{"compound": "Cd6SnO8 (cadmium tin oxide)", "space_group": "Fm-3m, #225", "method": "DFT-PBEsol", "longitudinal acoustic velocity (polycrystalline average) [km/s]": 5.055, "transverse acoustic velocity vT in polycrystalline form [km/s]": 2.510, "elastic Debye temperature θD [K]": 350.2}